| compound | symmetry | method | remark | result |
|---|---|---|---|---|
| BaSe(100)/trigonal Pr2O3(0001) heterointerface | - | r²SCAN+rVV10 with HSE06 band edges | 4f levels left out | valence band step from Pr2O3 to BaSe 1.29 eV; conduction band step from Pr2O3 to BaSe -1.24 eV |
| NaTaO3(120) (orthorhombic perovskite type)/Cu(111) interface | - | r²SCAN+rVV10 | this method failed a lab check: a work of adhesion's change between two substrates | separation work 0.540 J/m²; work of adhesion (capped at twice the metal surface energy) 0.541 J/m²; equilibrium contact angle 135 ° |
| LaBaSi2 | Cmcm, orthorhombic | r²SCAN | - | K0 43 GPa |
| CdCN2(01-12)/SiO2(001) (P4_12_12) | - | r²SCAN+rVV10 | - | closest atomic contact across the interface 1.74 Å; interface dipole Δ -3.33 eV |
| SrV2O6(100)/Sc2O2S(0001) heterointerface | - | r²SCAN+rVV10 with HSE06 band edges | - | valence band step from Sc2O2S to SrV2O6 -3.41 eV; conduction band step from Sc2O2S to SrV2O6 -2.44 eV |
| Pm-3m SrTiO3(110) on R-3m RbTbS2(0001) | - | r²SCAN+rVV10 | - | ideal work of separation (W_sep) 0.260 J/m²; closest atomic contact across the interface 3.06 Å; interface dipole Δ 1.98 eV |
| tetragonal GeO2(100)/AlTaO4(001) heterointerface | - | r²SCAN+rVV10 with HSE06 band edges | - | valence band step from AlTaO4 to GeO2 0.496 eV; conduction band step from AlTaO4 to GeO2 -0.737 eV |
| Zr-terminated CaZrO3(010) (orthorhombic perovskite type)/Cu(111) interface | - | r²SCAN+rVV10 | this method failed a lab check: a work of adhesion's change between two substrates | separation work 1.17 J/m²; work of adhesion (capped at twice the metal surface energy) 1.17 J/m²; equilibrium contact angle 112 ° |
| interface of KNbO3 with Y0.5La0.5ScO3 grown on Ba0.5Sr0.5TiO3(001) | - | a dielectric-dependent hybrid with spin–orbit coupling | this method failed a lab check: barrier for electrons | conduction band step from KNbO3 to Y0.5La0.5ScO3 3.34 eV |
| Im-3m Fe(100) on C2/m TiO(20-1) | - | r²SCAN+rVV10 | - | ideal work of separation (W_sep) 4.00 J/m²; closest atomic contact across the interface 1.98 Å; ΔΦ (Fe relative to TiO) 0.970 eV |
| Pm-3m ScAl3(110) on F-43m CdS(110) | - | r²SCAN+rVV10 | - | closest atomic contact across the interface 2.59 Å; interface dipole Δ -0.979 eV |
| MgAg(100)/rhombohedral LaAlO3(01-12) | - | r²SCAN+rVV10 | - | closest atomic contact across the interface 1.94 Å |